sigma-9 (114)[1-10] symmetric tilt grain boundary in bcc W containing Ni (lowest-energy interstitial site, one solute atom per 0.85 nm²) was studied in r2SCAN (remark: this method missed its lab check), where its energy of the segregated solute minus that of the solute on a substitutional site in bulk W equals -1.64 eV.
F at the W(110)/TiN(111) coincidence interface with N-terminated TiN (substituting on the most compressed W site, one solute atom per 0.99 nm², matched at 14:13 surface cells, rotated by 0.8°, TiN strained by 0.8% and -2.2%) was studied in r2SCAN (remark: not checked against measurements; an idealized interface, with no sites tried inside the TiN; the solute relaxes over 1 Å off that site), where its energy of the segregated solute minus that of the solute on a substitutional site in bulk W equals -2.62 eV.